DFT results

Crystal; Symmetry; Case; Functional; Result
Ta8V; I4/mmm, #139; -; mBEEF; DOS within ~0.2 eV of EF 1.439 states/eV per atom
CuAl; R-3m; -; N12; "DOS within ~0.2 eV of EF 0.300 states/eV per atom; mean carrier speed at the Fermi energy 9.605 10⁵ m/s; total-energy difference E − E_Cmcm 51.36 meV/atom"
Pt5Co3; P4/mmm, #123; -; DFT (LDA); "DOS within ~0.2 eV of EF 1.001 states/eV per atom; spin polarization near the Fermi level -48.45 %; largest atomic spin magnetic moment 1.927 μB"
Au3Cu7; C2/m; -; DFT-r2SCAN; DOS within ~0.2 eV of EF 0.270 states/eV per atom
VNb2S2Se4; P3m1, #156; -; rev-vdW-DF2; "DOS within ~0.2 eV of EF 0.830 states/eV per atom; spin polarization near the Fermi level -16.84 %; largest atomic spin magnetic moment 0.708 μB"
MoTa3C4; R-3m, #166; -; DFT-r2SCAN; "DOS within ~0.2 eV of EF 0.353 states/eV per atom; arithmetic mean of the Voigt and Reuss shear moduli 216.4 GPa; polycrystalline Young's modulus (Hill) 535.5 GPa; stiffness matrix element C11 611.0 GPa; stiffness matrix element C12 187.3 GPa; stiffness matrix element C13 221.0 GPa"
V2HfSSe5; P3m1, #156; constrained to the HfZr2SSe5 lattice; TASK; "DOS within ~0.2 eV of EF 0.659 states/eV per atom; spin polarization near the Fermi level 81.35 %; largest atomic spin magnetic moment 1.907 μB"
tetragonal YC2; -; -1% strain applied along the [110] axis; PBEsol+SOC; "DOS within ~0.2 eV of EF 0.248 states/eV per atom; mean carrier speed at the Fermi energy 9.492 10⁵ m/s; E_strained − E_unstrained 0.972 meV/atom; tension-positive uniaxial stress -2.338 GPa"
Zr4O2SbS; P-6m2, #187; sheared by +1.5% between the [0001] and [1-100] axes; DFT-r2SCAN; "DOS within ~0.2 eV of EF 0.486 states/eV per atom; E_strained − E_unstrained 0.862 meV/atom; shear component of the stress tensor 1.138 GPa"
LiO; Fm-3m, #225; -; DFT-r2SCAN; "DOS within ~0.2 eV of EF 1.225 states/eV per atom; mean carrier speed at the Fermi energy 2.543 10⁵ m/s; total-energy difference E − E_P63/mmc 590.5 meV/atom"
Ir3Mo; P63/mmc, #194; -; HSE03; DOS within ~0.2 eV of EF 0.540 states/eV per atom
TaZrHfSe6; Cm, #8; constrained to the HfZrTaS6 lattice; rVV10; "DOS within ~0.2 eV of EF 0.329 states/eV per atom; arithmetic mean of the Voigt and Reuss shear moduli 43.41 GPa; polycrystalline Young's modulus (Hill) 109.7 GPa; Poisson's ratio (Voigt–Reuss–Hill average) 0.264"